Computed values

alpha-Bi, (0001) face, 15.5 Å thick film by r2SCAN+D3(BJ) (remark: doubtful: it includes the strain energy of another functional's geometry) → surface energy σ 0.32 J m-2 [lab value: Bi (phase not stated): mean surface energy = 0.5 J/m² (513 K)]